LiHgSeH (space group R-3m, no. 166) by PBEsol+D3(BJ) (remark: doubtful: it includes the strain energy of another functional's geometry) => energy of formation -0.29 eV/atom
Hf4IrZn3 (space group Pmmm) by HSE => energy of formation -0.40 eV/atom
Hf5AlC2 (space group P-6m2, no. 187) by rSCAN (remark: doubtful: it includes the strain energy of another functional's geometry) => energy of formation -0.70 eV/atom
1T-tin diselenide by r²SCAN+rVV10 => energy of formation -0.44 eV/atom; vs measured: formation enthalpy -124.7 kJ/mol (298 K)
Sc3CdIr4Rh4Al4 (space group P-43m, no. 215) by GGA-PBEsol => energy of formation -0.89 eV/atom
Cs2PdF3I (space group Amm2, no. 38) by GGA-PBEsol => energy of formation -1.90 eV/atom
LaY2O4I (space group P4/mmm) by MACE-MPA-0 (machine-learned potential) => energy of formation -3.29 eV/atom
Ge2SnSSe2 (space group C2, no. 5), C2 site ordering, fraction of unlike pairs = 50% by OFR2 (remark: doubtful: it includes the strain energy of another functional's geometry) => energy of formation -0.25 eV/atom
Cu2InSn (space group Pmmn, no. 59), starting from the P21/m structure by PET-OMat-S (machine-learned potential) => energy of formation 0.00 eV/atom
As4S3 (space group R-3m) by LDA (remark: doubtful: it includes the strain energy of another functional's geometry) => energy of formation -0.23 eV/atom
Pb4SSe2Te (space group R3m, no. 160) by GGA-PBEsol => energy of formation -0.50 eV/atom
RuMo2Si2 (space group C2/m, no. 12) by r²SCAN => energy of formation -0.26 eV/atom